{"formula": "hydroxylated (101) face of α-cristobalite SiO2 with 4.9 OH nm⁻² present as single silanols", "case": "band of the umbrella of CH3 bonded to Si (3 modes per cell) at the reacting site after the step O-H* + SiMe3(NMe2) → O-SiMe3* + HNMe2, 1.6 nm² cell", "xc": "r2SCAN+rVV10", "remark": "not checked against measurements; the product may have lower forms", "infrared intensity (per cell, field normal to the surface) [km/mol]": 19}